{"formula": "Sn4ZrS9Te", "sg": "P3m1", "xc": "rVV10", "remark": "without LO-TO splitting", "ω_max(Γ) [cm⁻¹]": 327}